Formula & Space group & System & Functional & Remark & Conduction-band effective mass [m_0] & measured \\
\hline
SrCaHf2O6 & I-42m & - & r2SCAN & - & 0.82 & - \\
Ti2Si3C5 & P3m1 & +2.4% uniaxial strain along [1-100] & LDA & - & 0.85 & - \\
YAl2N3 & Cmc2_1 & -1% uniaxial strain parallel to [010] & PBEsol & - & 0.60 & - \\
Al4N3F3 & C2 & under biaxial strain of +1% in the (001) plane & r2SCAN & - & 0.37 & - \\
titanium dioxide (TiO2) & P3_221 & - & GFN1-xTB (tight binding) & - & 2.01 & TiO2 (anatase, I41/amd): electron mass = 1 m_e (smallest effective mass, slightly oxygen-deficient) \\
MgCdZn2Te4 & Cm & +1.5% biaxial strain in the (001) plane & PBE+D3(BJ) & - & 0.11 & - \\
InGaSeTe & - & sheet & SCAN & - & 0.16 & - \\
ZrTi3O8 & Cmmm & under biaxial strain of -0.8% in the (010) plane & PBE & doubtful & 1.02 & - \\
InAl5N6 & P3m1 & +5.4% shear strain between [0001] and [11-20] & PBEsol & - & 0.35 & - \\
Sn3Si3N8 & Pm & -1.2% biaxial strain in the (010) plane & revTPSS & - & 0.29 & - \\
SnSiO4 & I4_1md & - & r2SCAN & - & 0.28 & - \\
CuAu-ordered AlGaAs2 & P-4m2 & - & TASK & - & 0.17 & - \\
TlInI2 & P4/mmm & - & PBEsol & - & 0.27 & - \\
lead zirconate (PbZrO3) & Amm2 & under biaxial strain of -1.6% in the (001) plane & LAK & - & 0.37 & - \\
cubic CaTiO3 & Pm-3m & - & PBEsol & - & 0.54 & - \\
Hf3ZrSe8 & P-1 & - & r²SCAN+D3(BJ) & - & 0.50 & - \\